Calculated properties

Task: estimate the r²SCAN+rVV10 result for C18H26CuN4O8S2 (No. 2).
Answer: number of electrons in occupied 2p states per C atom 2.8, band center ε_2p − E_VBM of occupied C states -5.41 eV, number of electrons in occupied 2p states per O atom 4.8, band center ε_2p − E_VBM of occupied O states -3.76 eV, number of electrons in occupied 3p states per S atom 1.5 and band center ε_3p − E_VBM of occupied S states -7.11 eV

Task: estimate the r²SCAN result for YCrC2 (No. 194).
Answer: number of electrons in occupied 4d states per Y atom 2.0, occupied Y 4d band centre relative to E_F -3.53 eV, number of electrons in occupied 3d states per Cr atom 4.9, occupied Cr 3d band centre relative to E_F -2.57 eV, number of electrons in occupied 2p states per C atom 3.3 and occupied C 2p band centre relative to E_F -4.85 eV

Q: What does r²SCAN give for ScRh4ZnGa2 (No. 123)?
A: The 400–700 nm absorption cross section per volume of a sphere in water in the small-particle limit is 13 μm²/μm³ and the 700–1350 nm absorption cross section per volume of a sphere in water in the small-particle limit is 5.2 μm²/μm³.

Q: What does r²SCAN give for MgTi5Ga3 (No. 193)?
A: The plasma frequency ω_p is 2.71 eV, the Fermi-surface rms average of v_F is 2.43 ×10⁵ m/s, the ρ_0λ product is 17.4 ×10⁻¹⁶ Ω m², the minimum plasma energy ħω_p is 1.62 eV, the largest principal plasma frequency is 4.10 eV and the ρλ along the most favorable axis is 7.92 ×10⁻¹⁶ Ω m².